Computed values

The (10-10) surface of Pd6Sn2Si [P-62m] (6.0 Å film) was studied in r2SCAN, where its surface energy γ equals 1.28 J/m^2. An iridium atom occupying a cobalt lattice site in Co₂NiGa₃ [P4/mmm] (1 of 8 replaced) was studied in HSE06, where its density of electronic states g(E) within roughly 0.4 eV on either side of the Fermi level equals 0.230 states/eV per atom. A gold atom occupying a rhodium lattice site (11-fold site) in NbRh₅Si [P4/mmm] (1 of 20 replaced) was studied in PBEsol, where its density of electronic states g(E) within roughly 0.4 eV on either side of the Fermi level equals 0.694 states/eV per atom. Within r2SCAN, Rh₅Cu(100) surface [C2/m] (11.9 Å thick film) is found to have a density of electronic states g(E) within roughly 0.2 eV on either side of the Fermi level of 1.584 states/eV per atom. Within optB88-vdW, a neutral Ni vacancy in Ni4AuIn [F-43m] (24-atom cell) is found to have a density of electronic states g(E) within roughly 0.4 eV on either side of the Fermi level of 1.060 states/eV per atom and a largest atomic spin magnetic moment of 0.251 μB. Within HSE06, a (10-10) film of Co2Ni2Cu (about 8 Å thick (on the ordered crystal's own axes), with Ir for the outermost Ni) is found to have a workfunction of 4.49 eV. Within rSCAN, Mg₂Zn₂S₃Se [Amm2] is found to have a volume per atom of 21.8 Å³/atom. A neutral C-on-B antisite in MgB2C2 [Pnnm] (60-atom cell, from the pure elements) was studied in HSE06 (remark: doubtful: it includes the strain energy of another functional's geometry), where its formation energy E_f equals 1.87 eV. Hg₂SeTe(110) surface [I4̄2d] (9.0 Å thick film) was studied in r2SCAN, where its surface energy γ equals 0.15 J/m^2. N substituting for O in ilmenite CdSnO3 [R-3] (1 in 24) was studied in PBEsol, where its total magnetization of the cell equals 1 μB and its largest atomic spin magnetic moment equals 0.620 μB. Within HSE06+D3, a 2D sheet of Ga₄TeSeS₂ [Pm] (N = 3 layers) is found to have a calculated minimum vertical band gap of 1.878 eV. Within PBEsol, a neutral vacancy on the chlorine sublattice (site 2 of 2) in Cs₂NiCl₅ [I4mm] (vs. pure elements, 32 atoms/cell) is found to have a formation energy E_f of 1.00 eV. Within HSE12s, TaIrSi(001) surface [Pnma] (14.5 Å thick film) is found to have a workfunction of 4.54 eV. Within r2SCAN, Sc₄WRu₅(110) surface [P4/mmm] (8.9 Å thick film) is found to have a mean nearest-neighbour (NN) spacing of 2.648 angstrom, a film thickness (nucleus to nucleus) of 6.976 angstrom and a smallest interatomic separation of 2.476 angstrom. Within r²SCAN+SOC, MgRu₂Ge₂ [I4/mmm] is found to have a density of electronic states g(E) within roughly 0.2 eV on either side of the Fermi level of 0.218 states/eV per atom. Ca₃Zn₄(010) surface [Immm] (4.4 Å thick film) was studied in MACE-MPA-0 (machine-learned potential), where its surface energy γ equals 0.71 J/m^2. A cobalt atom occupying an antimony lattice site in SnSb₂Te₄ [R3̄m] (1 of 8 replaced) was studied in r²SCAN+rVV10, where its lattice parameter along the a axis equals 4.287 angstrom, its c equals 41.74 angstrom, its average distance from the impurity site to the 6 nearest atoms equals 2.678 angstrom and its per-atom volume change ΔV/V0 equals -2.903 %. Within r2SCAN, a neutral vacancy on the tantalum sublattice in TaNb₃VN₅ [Amm2] (vs. pure elements, 50 atoms/cell) is found to have a formation energy E_f of 3.45 eV. Within PBEsol, the (100) surface of BaCuSn [P4/nmm] (9.4 Å film) is found to have a surface energy γ of 0.66 J/m^2. Nb substituting for Ge in A15 Mo3Ge [Pm-3n] (1 in 8) was studied in PBEsol, where its substitutional energy equals 1.45 eV. Within HSE06, a (110) surface slab of MnNi₂Al₃ (around 8 angstroms thick, outermost aluminum swapped out for gallium) is found to have a density of electronic states g(E) within roughly 0.2 eV on either side of the Fermi level of 0.268 states/eV per atom, a spin polarization P close to the Fermi level of 0.84 % and a largest atomic spin magnetic moment of 3.972 μB. Within PBEsol, USi (uranium monosilicide) [Pnma] is found to have a density of electronic states g(E) within roughly 0.2 eV on either side of the Fermi level of 1.993 states/eV per atom, a spin polarization P close to the Fermi level of 34.82 % and a largest atomic spin magnetic moment of 1.056 μB. Within HSE06, the (101) surface of Ti2TaNi2Al5 [P4/mbm] (5.3 Å film) (remark: doubtful: it includes the strain energy of another functional's geometry) is found to have a surface energy γ of 2.07 J/m^2. Ir substituting for Pd in pyrite-type PdN2 [Pa-3] (1 in 16) was studied in r2SCAN, where its lattice parameter along the a axis equals 4.957 angstrom, its average distance from the impurity site to the 6 nearest atoms equals 2.099 angstrom and its per-atom volume change ΔV/V0 equals -3.456 %. Within PBEsol, Sn substituting for Ge in Ni2Ge [P63/mmc] (1 in 12) is found to have a substitutional energy of 0.60 eV. Within HSE06, the (010) surface of Ca2CdBi2 [Cmc21] (17.5 Å film) is found to have a surface energy γ of 0.53 J/m^2. Within MS1, TaVO₅(100) surface [P4/n] (3.4 Å thick film) (remark: doubtful: it includes the strain energy of another functional's geometry) is found to have a surface energy γ of 1.58 J/m^2. Within HSE06, Sr₃Cu₂O₅ [Immm] (remark: doubtful: it includes the strain energy of another functional's geometry) is found to have a ΔEf of -1.90 eV atom⁻¹. Ca₆La₃AlGa₂N₃ [C2/m] was studied in r2SCAN, where its ΔEf equals -0.81 eV atom⁻¹. Within r2SCAN, MgCdZn₅O₇ [R3m] is found to have a lattice parameter along the a axis of 3.256 angstrom and a c of 56.57 angstrom. Within r2SCAN, a gallium atom occupying a silicon lattice site (next to 3 Fe, 1 Si and 5 Ti) in FeTi₂Si₂ [C2/m] (1 of 12 replaced) is found to have a lattice parameter along the a axis of 9.314 angstrom, a lattice parameter b of 3.788 angstrom, a c of 8.933 angstrom, an average distance from the impurity site to the 9 nearest atoms of 2.539 angstrom and a per-atom volume change ΔV/V0 of 0.813 %. Within r²SCAN+D3(BJ), neutral hydrogen in an interstitial position in P (phosphorus) [Amm2] (vs. pure elements, 24 atoms/cell) is found to have a formation energy E_f of 0.67 eV.